Computed values

| crystal | space group | case | theory | result |
|---|---|---|---|---|
| tetragonal Al₈CoSc₂ | P4/mmm, no. 123 | - | r2SCAN | unit-cell edge length a 4.093 Å; cell length c 10.74 Å |
| orthorhombic ZnNi₂La₂ | Immm, no. 71 | - | HSE06 | mean density of states in a window of roughly ±0.2 eV centred on EF 0.537 states/eV per atom |
| hexagonal Sc₂As | P-62m, no. 189 | - | MS-PBEl | cell volume per atom 20.3 Å^3/atom |
| tetragonal AlZn | P4/nmm, no. 129 | - | optB88-vdW | theoretical bandgap 0.00 eV |
| 6R-TaS₂ | - | - | LDA | mean density of states in a window of roughly ±0.4 eV centred on EF 0.526 states/eV per atom |
| orthorhombic Mo₃Ta₃Si₈ | Amm2, no. 38 | - | MACE-MPA-0 (machine-learned potential) | cell volume per atom 14.4 Å^3/atom |
| monoclinic Co₈Fe | C2/m, no. 12 | - | r2SCAN | mean density of states in a window of roughly ±0.4 eV centred on EF 0.721 states/eV per atom; spin polarization near EF -65.33 %; largest local spin magnetic moment μ_spin 2.939 Bohr magnetons |
| cubic TaSb | P2₁3, no. 198 | - | HISS | mean density of states in a window of roughly ±0.4 eV centred on EF 0.476 states/eV per atom |
| orthorhombic SrO₂ | Immm, no. 71 | (010) facet, 10.9 Å film | PBEsol | ionization energy 3.69 eV |
| W2Ga2Al7 | C2/m | (010) surface, 12.2 Å film | HISS+SOC | mean density of states in a window of roughly ±0.2 eV centred on EF 0.387 states/eV per atom |
| rhombohedral PtY₂Te | R-3m, no. 166 | - | PBEsol | heat of formation -1.26 eV per atom |
| monoclinic ZrHg₃Se₂Cl₆ | P2₁/c, no. 14 | neutral mercury-site vacancy (V_Hg) (site 2 of 2), 24-atom cell | r²SCAN+D3(BJ) | net spin magnetization integrated over the cell 2 Bohr magnetons; largest local spin magnetic moment μ_spin 0.589 Bohr magnetons |
| monoclinic Pt₂SSe₂Te | P2₁, no. 4 | - | rVV10 | heat of formation -0.25 eV per atom |
| tetragonal AlCu₃Ca₂Ge₄ | P-4m2, no. 115 | - | HSEsol | compression modulus 85 GPa |
| HfZr5Ga2O2 | Amm2 | - | SevenNet-l3i5 (machine-learned potential) | energy of mixing ΔE_mix (reference states: Zr₃GaO and Hf₃GaO, both in space group Cmcm) -8.287 meV/atom |
| monoclinic Zn₄Cd₄Se₇Te | Pm, no. 6 | - | HSE12 | theoretical largest energy gap near the Fermi level 1.895 eV; theoretical highest occupied to lowest unoccupied eigenvalue gap 1.895 eV |